First-principles data

When Cu₂SrAs₂ (I4/mmm, #139) is calculated with r2SCAN, the λ at the reflectance dip is 400 nm and the dip reflectivity R_dip is 32 %. We ran r2SCAN on Sc₅CSe₄ (I4/mmm, #139) and found that its λ at the reflectance dip is 650 nm and its dip reflectivity R_dip is 19 %. When RhNiMg₄ (P4/mmm, #123) is calculated with r2SCAN, the λ at the reflectance dip is 560 nm and the dip reflectivity R_dip is 49 %. When Hf₅MgN₆ (C2/m, #12) is calculated with r2SCAN, the λ at the reflectance dip is 400 nm and the dip reflectivity R_dip is 10 %. When Ca2Au3Sn (Fmmm) is calculated with r2SCAN, the λ at the reflectance dip is 520 nm and the dip reflectivity R_dip is 45 %. We ran r2SCAN on thorium monosulphide (Fm3̄m, #225) and found that its λ at the reflectance dip is 400 nm and its dip reflectivity R_dip is 18 %. We ran r2SCAN on Mo₃RbSe₃ (P6₃/m, #176) and found that its λ at the reflectance dip is 400 nm and its dip reflectivity R_dip is 37 %. When GaAgSr₂N (P2₁/m, #11) is calculated with r2SCAN, the λ at the reflectance dip is 490 nm and the dip reflectivity R_dip is 29 %. When Ca2AuZn4Si3 (P-4m2) is calculated with r2SCAN, the λ at the reflectance dip is 610 nm and the dip reflectivity R_dip is 42 %. We ran r2SCAN on GaPdRuZr (I4̄m2, #119) and found that its λ at the reflectance dip is 490 nm and its dip reflectivity R_dip is 48 %. We ran r2SCAN on CoMgGe (P4/nmm, #129) and found that its λ at the reflectance dip is 420 nm and its dip reflectivity R_dip is 36 %. We ran r2SCAN on UCoAs2 (P4/nmm) and found that its λ at the reflectance dip is 530 nm and its dip reflectivity R_dip is 47 %. We ran r2SCAN on Au₃Pd₄Ti₂ (C2/m, #12) and found that its λ at the reflectance dip is 630 nm and its dip reflectivity R_dip is 54 %. We ran r2SCAN on ZrPd6Cu5 (Cmmm) and found that its λ at the reflectance dip is 560 nm and its dip reflectivity R_dip is 57 %. When ZrCuTlTe₂S (Cmcm, #63) is calculated with r²SCAN+rVV10, the λ at the reflectance dip is 440 nm and the dip reflectivity R_dip is 38 %. When Ga₄Sr₃Ge₂ (C2/m, #12) is calculated with r2SCAN, the λ at the reflectance dip is 430 nm and the dip reflectivity R_dip is 43 %. We ran r2SCAN on AlNbZr₂ (P4/mmm, #123) and found that its λ at the reflectance dip is 610 nm and its dip reflectivity R_dip is 50 %. When AuScY₂ (Imm2, #44) is calculated with r2SCAN, the λ at the reflectance dip is 600 nm and the dip reflectivity R_dip is 46 %. We ran r2SCAN on Ni₂LaCaSb₂ (P6₃/mmc, #194) and found that its λ at the reflectance dip is 480 nm and its dip reflectivity R_dip is 28 %. When YSrS₂ (P4/mmm, #123) is calculated with r2SCAN, the λ at the reflectance dip is 490 nm and the dip reflectivity R_dip is 2 %. We ran r2SCAN on Zn₃Ag₆Mg₂ (C2/m, #12) and found that its λ at the reflectance dip is 530 nm and its dip reflectivity R_dip is 67 %. We ran r²SCAN+rVV10 on 2H-vanadium(IV) telluride (P6₃/mmc, #194) and found that its λ at the reflectance dip is 580 nm and its dip reflectivity R_dip is 40 %. When BiGa₅ (Cmmm, #65) is calculated with r2SCAN, the λ at the reflectance dip is 520 nm and the dip reflectivity R_dip is 77 %. We ran r2SCAN on Ti₄GeN₂ (Cmcm, #63) and found that its λ at the reflectance dip is 430 nm and its dip reflectivity R_dip is 41 %. When BaW₁₆O₅₆P₄ (C2/m, #12) is calculated with r²SCAN+U, the λ at the reflectance dip is 560 nm and the dip reflectivity R_dip is 4 %. When Rh₂EuGe₂ (I4/mmm, #139) is calculated with r2SCAN, the λ at the reflectance dip is 490 nm and the dip reflectivity R_dip is 39 %. When PtRhTa₂ (P4/mmm, #123) is calculated with r2SCAN, the λ at the reflectance dip is 740 nm and the dip reflectivity R_dip is 54 %. When InPt₆Ba₂Ge (C2/m, #12) is calculated with r2SCAN, the λ at the reflectance dip is 740 nm and the dip reflectivity R_dip is 50 %. We ran r2SCAN on Sc₃N₂S (P6₃/mmc, #194) and found that its λ at the reflectance dip is 510 nm and its dip reflectivity R_dip is 13 %. When CaCu2GeSi (I4mm) is calculated with r2SCAN, the λ at the reflectance dip is 570 nm and the dip reflectivity R_dip is 33 %. When AuMg₂Sc (F4̄3m, #216) is calculated with r2SCAN, the λ at the reflectance dip is 470 nm and the dip reflectivity R_dip is 35 %. We ran r2SCAN on Fe₃Ti (Fm3̄m, #225) and found that its λ at the reflectance dip is 400 nm and its dip reflectivity R_dip is 48 %.